Computed values

WTaS4, Cl dopant on a S site (next to 1 Ta and 2 W) in a sheet, 12.5% Cl-doped by GGA-PBE => density of states within about 0.4 eV of the Fermi level 0.266 states/eV per atom
ordered NbAs0.25P0.75 (C2), neutral As antisite on the Nb site (site 2 of 3), simulation box of 32 atoms by GGA-PBE => density of states within about 0.4 eV of the Fermi level 0.377 states/eV per atom
CrV3Te6 (R-3) by GGA-PBE => density of states within about 0.4 eV of the Fermi level 0.727 states/eV per atom, spin polarisation near the Fermi level 75.60 %, largest spin moment on one atom 3.098 μB
MoNbC2 (P-3m1), Ta dopant on a Nb site, 11.1% Ta-doped by r²SCAN => density of states within about 0.4 eV of the Fermi level 0.585 states/eV per atom
Ta2ZrC3 (P-3m1), Sc dopant on a Zr site, 1 in every 4 substituted by GGA-PBEsol => density of states within about 0.4 eV of the Fermi level 0.276 states/eV per atom
Au5Sb (R32) by LDA => density of states within about 0.4 eV of the Fermi level 0.294 states/eV per atom
InCuAgPt (Pmmm) by TPSS => density of states within about 0.4 eV of the Fermi level 0.357 states/eV per atom
manganese metastannate (R32) by GGA-PBEsol (remark: not the ground state; doubtful) => density of states within about 0.4 eV of the Fermi level 0.120 states/eV per atom, spin polarisation near the Fermi level 68.25 %
Nb2Mo2Se6TeS (P3m1) by PBE+rVV10L => density of states within about 0.4 eV of the Fermi level 0.448 states/eV per atom
cupric oxide (P42/mmc) by WC (remark: doubtful: the average over energy may be far from the value at the Fermi level itself, and can even change the other way) => density of states within about 0.4 eV of the Fermi level 0.581 states/eV per atom
Al10MoNb (R-3) by r2SCAN+rVV10 => density of states within about 0.4 eV of the Fermi level 0.208 states/eV per atom
niobium monoxide (Pm-3m) by SCAN => density of states within about 0.4 eV of the Fermi level 0.352 states/eV per atom
ZnLi3Ag4 (Im-3m) by GGA-PBEsol => density of states within about 0.4 eV of the Fermi level 0.292 states/eV per atom
NbZr2CN2 (Imm2), O dopant on a N site (site 1 of 2), 25% O-doped by r²SCAN => density of states within about 0.4 eV of the Fermi level 0.386 states/eV per atom
Cu3Ca2SrO6 (P2/m), F dopant on an O site (site 1 of 2), 1 in every 12 substituted by GGA-PBE => density of states within about 0.4 eV of the Fermi level 0.187 states/eV per atom
Ti2ZrHfSe8 (P3m1), P dopant on a Se site (site 5 of 8), 12.5% P-doped by LDA => density of states within about 0.4 eV of the Fermi level 0.322 states/eV per atom
Sn6Ge3Si5 (P1), Bi dopant on a Sn site (site 5 of 6), 1 in every 12 substituted by GGA-PBE (remark: doubtful) => density of states within about 0.4 eV of the Fermi level 0.165 states/eV per atom
rhombohedral nickel(II) sulfide, neutral S monovacancy, simulation box of 30 atoms by GGA-PBEsol => density of states within about 0.4 eV of the Fermi level 0.553 states/eV per atom
Co4CrTi (F-43m), neutral Ti antisite on the Co site, simulation box of 24 atoms by LDA => density of states within about 0.4 eV of the Fermi level 1.586 states/eV per atom, spin polarisation near the Fermi level -1.32 %, net spin moment of the cell 20.59 μB, largest spin moment on one atom 2.293 μB
Pd5PtGeSi2 (P1) by WC => density of states within about 0.4 eV of the Fermi level 0.233 states/eV per atom
ordered TiSi0.5Ge0.5 (Cmmm), Nb dopant on a Ti site, 6.25% Nb-doped by GGA-PBEsol => density of states within about 0.4 eV of the Fermi level 0.625 states/eV per atom
MoAl5 (P6322), neutral Mo vacancy, 48-atom cell by AM05 => density of states within about 0.4 eV of the Fermi level 0.245 states/eV per atom
MoCSi (I4mm), Ga dopant on a C site, 1 in every 9 substituted by GGA-PBEsol => density of states within about 0.4 eV of the Fermi level 0.508 states/eV per atom
NbYB4 (Pmmm), neutral Y antisite on the Nb site, simulation box of 24 atoms by LDA => density of states within about 0.4 eV of the Fermi level 0.163 states/eV per atom
CdAl3Mg3 (Cm) by GGA-PBE => density of states within about 0.4 eV of the Fermi level 0.357 states/eV per atom
ordered TiSi0.75Ge0.25 (Fmmm), neutral Ge antisite on the Ti site (site 2 of 2), simulation box of 32 atoms by LDA => density of states within about 0.4 eV of the Fermi level 0.637 states/eV per atom
Hf2ZrCN2 (Imm2), under -1% of biaxial strain in the (001) plane (on the ordered crystal's own axes) by vdW-DF-cx => density of states within about 0.4 eV of the Fermi level 0.238 states/eV per atom
NbVO4 (Pmn21) by GGA-PBE => density of states within about 0.4 eV of the Fermi level 0.445 states/eV per atom, spin polarisation near the Fermi level 71.20 %, largest spin moment on one atom 1.704 μB
iridium, Pt on a lattice site, 1 in every 27 substituted by WC => density of states within about 0.4 eV of the Fermi level 0.896 states/eV per atom
Co6WTa (P4/mmm), neutral Co monovacancy (next to 8 Co and 4 Ta), -3.6% biaxial strain in the (001) plane, 32-atom supercell by GGA-PBEsol => density of states within about 0.4 eV of the Fermi level 0.873 states/eV per atom, spin polarisation near the Fermi level -10.62 %, largest spin moment on one atom 0.227 μB
Be12Ti (C2/m) by r²SCAN => density of states within about 0.4 eV of the Fermi level 0.199 states/eV per atom
Ag2Na (Fd-3m) by PBE+D3(BJ) => density of states within about 0.4 eV of the Fermi level 0.287 states/eV per atom